Computed values

With SevenNet-l3i5 (machine-learned potential), we obtain for Cd$_2$SO$_4$ in No. 13 (remark: doubtful: it relaxed to a cell whose proportions differ from the given one's by over 8%; without LO-TO splitting) a maximum zone-center phonon frequency (no LO-TO splitting) of 1030 cm-1.
Calculations on MgCdSSe in No. 156 (ε = +3.6% along [11$\bar{2}$0], all other strain components zero) with PBEsol+D3(BJ) yield a CBM effective mass of 0.15 m₀.
With rigid-ion Morse (force field), we obtain for B1 MgO (+2.4% equibiaxial strain in (001), other strain components zero) a strain energy E$_s$ of 12.39 meV atom⁻¹ and a mean in-plane stress σ$_∥$ (positive = tensile) of 8.050 GPa.
With GGA-PBEsol, we obtain for LuMn$_4$Al$_8$ in No. 139 (P = 8 GPa) a length of lattice vector a of 8.537 angstrom, a c-axis length of 4.805 angstrom, a mass per unit volume of 5.790 g cm⁻³, a mean distance to the closest neighbouring atom of 2.513 angstrom, a shortest center-to-vertex distance in the Al coordination polyhedron of 2.466 angstrom and a longest Al bond length in the first coordination shell of 3.073 angstrom.
Calculations on Cd$_3$In in No. 221 with GGA-PBEsol (remark: without LO-TO splitting) yield a maximum zone-center phonon frequency (no LO-TO splitting) of 123 cm-1.
Calculations on Bi$_4$O$_4$Cl$_3$Br in No. 38 with PBE+D3(BJ) yield a ΔE$_f$ of -1.37 eV atom⁻¹.
Calculations on WSSe in No. 156 with rev-vdW-DF2 yield a single-crystal elastic constant C13 of 30.16 GPa, a single-crystal elastic constant C33 of 42.99 GPa and a single-crystal elastic constant C44 of 10.49 GPa.
With rSCAN, we obtain for SrGa$_2$Se$_4$ in No. 66 a theoretical smallest valence-to-conduction band gap at the same k-point of 2.293 eV.
Calculations on simple cubic Si with vdW-DF-cx yield a theoretical energy gap of 0.00 eV. In experiments on Si (cubic, Fd-3m), the band gap is 1.11 eV.
With HSE06@PBE, we obtain for ordered In$_{0.5}$Al$_{0.5}$Sb in No. 8 (ε$_{biax}$ = -0.75% in the (010) plane) a theoretical energy gap of 1.07 eV.
With PET-OMAD-S (machine-learned potential), we obtain for Zr$_4$CdAlC$_2$ in No. 187 (ε$_{biax}$ = -1.5% in the (0001) plane) an atomic volume of 17.0 Å^3/atom.
Calculations on Mg4SnSiO8 in P3m1 with rigid-ion Morse (force field) yield an atomic volume of 11.7 Å^3/atom.
With GGA-PBEsol, we obtain for Cs2Pb2Cl3Br3 in P-4m2 a CBM effective mass of 0.22 m₀.
With GGA-PBEsol, we obtain for Hg6PAs3 in R-3m a ΔE$_f$ of 0.32 eV atom⁻¹.
Calculations on CsH2PO4 in P21/m with GGA-PBEsol (remark: doubtful) yield a m$_h$* (harmonic average over directions) of 5.396 m₀.
With PET-OMAD-S (machine-learned potential), we obtain for B1 SnC an atomic volume of 13.3 Å^3/atom.